DFT results

Formula & Symmetry & Case & Theory & Outward shift δz of outer Sb atoms with respect to mid-slab [angstrom] \\
\hline
FMgSbSr & P4/nmm & (101) surface plane, top layer Sb, then MgF & r²SCAN & 0.15 \\